Calculated properties

harmonic transition-state theory on RPBE//rev-vdW-DF2 run on NH₃* → NH₂* + H* on Mo(110) already carrying 1.8 × 10¹⁴ CH₂CHCH₂/cm², supercell area of 1.12 nm² (remark: any barrier to entering the layer is left out) finished: log10 of the reaction probability per collision from the gas (300 °C, if the layer doesn't block it) = -5.0
harmonic transition-state theory on optB88-vdW//rev-vdW-DF2 run on the reaction N2H4* → 2 NH2* on Ru(0001) precovered with 9.8 NH per nm², 1.02 nm² cell (remark: the same calculation in rev-vdW-DF2 missed its lab check on clean surfaces' barriers; the barrier may be too high, as the path starts above the reactants' lowest state; the layer rearranges into a higher form than its reference, and a lower one may exist; any barrier to entering the layer is left out) finished: log10 of the reaction probability per collision from the gas (300 °C, if the layer doesn't block it) = -2.3